| Formula | System | Functional | Result |
|---|---|---|---|
| clean GaN(10-10) | reaction AlCl3(g) → AlCl2* + Cl* (dissociative adsorption; AlCl2 goes to the Ga atom and Cl to the N atom) at two bonded surface atoms (bare Ga and bare N), 1.32 nm² cell | r2SCAN+rVV10 | q_Bader of the reacting Ga atom at the TS 0.68 e; q_Bader of the reacting N atom at the TS -1.27 e; q_Bader of the reacting Al atom at the TS 2.33 e; q_Bader of the reacting Cl atom at the TS -0.23 e |
| otherwise clean GaAs(111)A-2×2 | reaction CH3* + H* → CH4(g) (recombinative desorption) at two bonded surface atoms (Ga-CH3 and As-H), in-plane supercell area 1.66 nm² | r2SCAN+rVV10 | q_Bader of the reacting Ga atom at the TS 0.83 e; q_Bader of the reacting As atom at the TS -0.50 e; q_Bader of the reacting H atom at the TS 0.00 e; q_Bader of the reacting C atom at the TS -0.37 e |